First-principles data

compound, symmetry, case, method, remark, result
In5As2Sb3(100), I-4m2, 9.2 Å film, LDA, -, EA 4.25 eV
Zn2SeTe, P-4m2, "neutral tellurium vacancy, 32-atom cell, from the pure elements", PBE, doubtful: it includes the strain energy of another functional's geometry, formation energy E_f 2.28 eV
NiAs-type CuSn(10-10), -, 14.3 Å film, r2SCAN, -, mean density of states in a window of roughly ±0.2 eV centred on E_F 0.448 states/eV per atom
D023 ZrAl3, I4/mmm, "(100) surface, 10.0 Å film", PBE, -, mean density of states in a window of roughly ±0.2 eV centred on E_F 0.448 states/eV per atom